DFT results

Compound  Space group  Case  Method  Remark  Result
CdZnAsI  R3m  (11-20) surface, 8.9 Å film  GGA-PBEsol  -  CBM depth below vacuum 3.9 eV
cubic C3 Si5  #215  substitutional Mn impurity at the Si site (next to 4 Si), 1 out of 20  GGA-PBE  doubtful: the moment doesn't fit the electron count, so bands are partly filled on this k-mesh  total spin magnetic moment of the cell 1.962 μ_B; highest spin moment of any atom 1.996 μ_B
rhombohedral lead tin selenide Pb₄SnSe₅  #166  substitutional As impurity at the Se site (site 2 of 3), 1 out of 20  r²SCAN  doubtful: it includes the strain energy of another functional's geometry  substitution energy E_sub 1.5 eV
tetragonal intermetallic KIn₂Ga₂  #139  -  GGA-PBE  -  mean density of states in a window of roughly ±0.2 eV centred on EF 0.269 states/eV per atom